- amorphous HfO2 with 6.7 OH per nm², reaction OH* + BuSH → SBu* + H2O (BuSH = butanethiol), 1.19 nm² cell, gas at 10 Pa: transition-state theory on HSE06-D3(BJ)//r2SCAN+rVV10 (remark: r2SCAN+rVV10 missed its lab check on sticking probabilities; one patch of a glass that a learned potential made) log10 of the net rate per site in s⁻¹, ignoring competing reactions (150 °C) 4.4, log10 of the net rate per site in s⁻¹, ignoring competing reactions (250 °C) 4.2, log10 of the net rate per site in s⁻¹, ignoring competing reactions (350 °C) 3.7, log10 of the net rate per site in s⁻¹, ignoring competing reactions (450 °C) 3.2
- bare Cu(111) slab, reaction [C6H6N]* + Ru(dmpd)2 → dmpd* + [C6H6N]Ru(dmpd) (Ru(dmpd)2 = bis(2,4-dimethylpentadienyl)ruthenium) at a full inhibitor layer of aniline (bound by aniline → C6H6N* + ½ H2; 5.4 per nm²), less one molecule per cell,, 10 Pa gas pressure, 1.48 nm² cell: transition-state theory on optB88-vdW//r2SCAN+rVV10 (remark: not checked against measurements; a higher saddle may lie on the way; a surface atom is drawn up, over an unknown barrier; no saddle was found; the products lie above the transition state; with estimated vibrations) log10 of the net rate per site in s⁻¹, ignoring competing reactions (150 °C) -35.3, log10 of the net rate per site in s⁻¹, ignoring competing reactions (250 °C) -28.2, log10 of the net rate per site in s⁻¹, ignoring competing reactions (350 °C) -23.4
- bare W(110) slab, reaction MoO2Br2 → MoO2Br* + Br* at a full inhibitor layer of bis(dimethylamino)dimethylsilane (bound by SiMe2(NMe2)2 → SiC4H12N* + C2H6N*; 1.3 per nm²), less one molecule per cell,, 10 Pa gas pressure, 1.48 nm² cell: transition-state theory on optB88-vdW//r2SCAN+rVV10 (remark: not checked against measurements; an unconfirmed saddle; other bonds change too; with estimated vibrations) log10 of the net rate per site in s⁻¹, ignoring competing reactions (250 °C) 4.1, log10 of the net rate per site in s⁻¹, ignoring competing reactions (400 °C) 4.0, log10 of the net rate per site in s⁻¹, ignoring competing reactions (550 °C) 3.9
- bare Ru(0001) slab, reaction C5H14NSi* → CH2* + C4H12NSi* at a full inhibitor layer of (dimethylamino)trimethylsilane (bound by SiMe3(NMe2) → SiC5H14N* + ½ H2; 1.9 per nm²), slab cell with a surface area of 1.57 nm²: transition-state theory on optB88-vdW//r2SCAN+rVV10 (remark: r2SCAN+rVV10 missed its lab check on layers' densities and losses; a lower path may exist; faster ways of decomposing weren't searched; the product can fall back, so it assumes a further step that takes 1 s; the products may lie far above their lowest places; with estimated vibrations) log10 of the net rate per site in s⁻¹, ignoring competing reactions (150 °C) 0.9, log10 of the net rate per site in s⁻¹, ignoring competing reactions (250 °C) 0.6, log10 of the net rate per site in s⁻¹, ignoring competing reactions (350 °C) 0.4, log10 of the net rate per site in s⁻¹, ignoring competing reactions (450 °C) 0.2
- bare TiN(100), reaction [C6H6N]* + RuCpEt(CO)2 → Et* + [C6H6N]Ru(C5H5)(CO)2 (RuCpEt(CO)2 = dicarbonyl(cyclopentadienyl)(ethyl)ruthenium) at a full inhibitor layer of aniline (bound by aniline → C6H6N* + ½ H2; 4.5 per nm²), 1.78 nm² cell, gas at 10 Pa: transition-state theory on r2SCAN+rVV10 (remark: not checked against measurements; from a constrained structure, not a true saddle; the final products' energy is unknown; with estimated vibrations) log10 of the net rate per site in s⁻¹, ignoring competing reactions (150 °C) -69.5, log10 of the net rate per site in s⁻¹, ignoring competing reactions (250 °C) -56.6, log10 of the net rate per site in s⁻¹, ignoring competing reactions (350 °C) -47.9
- non-crystalline SiO2 with 4.1 surface OH groups per square nanometer, reaction O-[C3H9Si]* + GaMe3 → O-GaMe2* + [C3H9Si]Me (GaMe3 = trimethylgallium) at a full inhibitor layer of (dimethylamino)trimethylsilane (bound by SiMe3(NMe2) + H* → SiC3H9* + C2H7N; 2.8 per nm²), 10 Pa gas pressure, 1.45 nm² cell: transition-state theory on r2SCAN+rVV10 (remark: not checked against measurements; one patch of a glass that a learned potential made; the slab has a lower form; with estimated vibrations) log10 of the net rate per site in s⁻¹, ignoring competing reactions (150 °C) -22.5, log10 of the net rate per site in s⁻¹, ignoring competing reactions (250 °C) -18.8, log10 of the net rate per site in s⁻¹, ignoring competing reactions (350 °C) -16.2